DFT results

r2SCAN+rVV10 run on BaB2S4 [R-3c] (remark: elastically unstable) finished: stiffness coefficient c11 = 68.9 GPa, stiffness coefficient c12 = 37.7 GPa, stiffness coefficient c13 = 14.6 GPa, stiffness coefficient c33 = 20.7 GPa, stiffness coefficient c44 = -0.7 GPa, stiffness coefficient c14 = 2.1 GPa
r²SCAN run on LaMgInSn [Pmmm] finished: electric field gradient Vzz at La = -2.99 ×10²¹ V/m², quadrupole asymmetry parameter for lanthanum = 0.60, La quadrupolar coupling constant CQ (absolute value) = 14.9 MHz, highest NQR transition frequency for La = 3.07 MHz, electric field gradient Vzz at Mg = 0.53 ×10²¹ V/m², quadrupole asymmetry parameter for magnesium = 0.63